DFT results

- Cd3ZnSe3Te [P3m1], Sb at the Te position, 1 out of 4: revPBE (remark: doubtful: it includes the strain energy of another functional's geometry) substitution energy 1.64 eV